Simulation summary

compound & space group & system & method & substitution energy [eV] \\
\hline
BaLaTe2 & P4/mmm & Se substituting for Te (next to 4 Ba and 2 La), 1 in 16 & PBEsol & -0.62 \\